Simulation summary

Calculations on gaseous SbOF2 (name: difluorooxoantimony) with binary-encounter-Bethe (BEB) theory on G0W0 levels//ωB97X-D3(BJ) (remark: not checked against measurements) yield a total ionization cross section at an incident electron energy of 12 eV of 0.000356 Å², a total ionization cross section at an incident electron energy of 15 eV of 0.321 Å², a total ionization cross section at an incident electron energy of 20 eV of 1.67 Å², a total ionization cross section at an incident electron energy of 30 eV of 3.99 Å², a total ionization cross section at an incident electron energy of 50 eV of 6.30 Å² and a total ionization cross section at an incident electron energy of 70 eV of 7.14 Å².
Calculations on gaseous SnF2(NH2)2 (name: diamidodifluorotin) with binary-encounter-Bethe (BEB) theory on G0W0 levels//ωB97X-D3(BJ) (remark: not checked against measurements) yield a total ionization cross section at an incident electron energy of 12 eV of 0.153 Å², a total ionization cross section at an incident electron energy of 15 eV of 0.796 Å², a total ionization cross section at an incident electron energy of 20 eV of 2.87 Å², a total ionization cross section at an incident electron energy of 30 eV of 6.26 Å², a total ionization cross section at an incident electron energy of 50 eV of 9.51 Å² and a total ionization cross section at an incident electron energy of 70 eV of 10.6 Å².
With binary-encounter-Bethe (BEB) theory on Hartree-Fock orbitals with an ωB97M-V threshold, we obtain for gaseous MnOF2 (name: difluorooxomanganese) (remark: not checked against measurements; its ionization threshold is unsure) a total ionization cross section at an incident electron energy of 12 eV of 0.00459 Å² and a total ionization cross section at an incident electron energy of 15 eV of 0.0843 Å².
With binary-encounter-Bethe (BEB) theory on G0W0 levels//ωB97X-D3(BJ), we obtain for gaseous disilazane (remark: not checked against measurements) a total ionization cross section at an incident electron energy of 12 eV of 0.236 Å², a total ionization cross section at an incident electron energy of 15 eV of 1.58 Å², a total ionization cross section at an incident electron energy of 20 eV of 4.41 Å², a total ionization cross section at an incident electron energy of 30 eV of 8.25 Å², a total ionization cross section at an incident electron energy of 50 eV of 10.9 Å² and a total ionization cross section at an incident electron energy of 70 eV of 11.1 Å².